Calculated properties

* Ni9GaGe2 [P-3m1]: HSE (remark: doubtful) energy of mixing ΔE_mix (reference states: Ni3Ge and Ni3Ga, both in space group Pm-3m) -49.69 meV per atom
* Ni9Ga2Ge [P-3m1]: GGA-PBEsol energy of mixing ΔE_mix (reference states: Ni3Ge and Ni3Ga, both in space group Pm-3m) 1.108 meV per atom, Poisson's ratio (Hill) 0.316, longitudinal sound speed in the polycrystalline material 5.944 km s⁻¹, transverse acoustic velocity vT in polycrystalline form 3.086 km s⁻¹, θD^el 462.7 K